First-principles data

crystal  system  functional  quadrupole coupling eQVzz/h of ¹¹B [MHz]  field-gradient asymmetry η  net spin on the atom (in its Voronoi cell) [electrons]  net s spin on the atom (in its PAW sphere) [electrons]  net p spin on the atom (in its PAW sphere) [electrons]
hexagonal boron nitride  C_N–C_N complex, at the measured lattice, charge +1, spin 1/2, about C2v symmetry, nucleus: B with 1 N at 1.42 Å and 2 C at 1.51 Å, 1.51 Å from the atom with the most spin  HSE06  4.23  0.14  0.064  -0.002  0.019